Simulation summary

LAK on r²SCAN geometries run on amorphous InGaZnO4, Ga atom (bonded to 4 O; 2.56 Å from the defect) at an O vacancy holding two H (charge 0; as two H on metals; the missing O was bonded to 2 In, 1 Ga and 1 Zn; nearest metals In at 2.1 Å, Zn at 2.2 Å, Ga at 2.3 Å, In at 2.6 Å and Zn at 3.0 Å) (remark: such values missed their lab check; a learned potential made the glass) finished: ⁷¹Ga quadrupole coupling C_Q (eQV_zz/h) = 18.6 MHz
r²SCAN on r²SCAN+rVV10 geometries run on TMS-functionalized α-cristobalite SiO2(101) with 2.4 O-TMS and 2.4 OH per nm², surface C atom (bonded to 3 H, and to C of the adsorbate; 1.8 Å above the adsorbate-free surface's top heavy atom) beside reacted 3-hexyne (turned into C7H13 (with CH3 from the slab, on Si)), coverage 0.61 × 10¹⁴ cm⁻² (remark: one of several forms of this termination; other products may be lower) finished: ground-state q_Bader(C) = -0.03 e, Bader charge of C with the core hole (hole charge included) = -1.10 e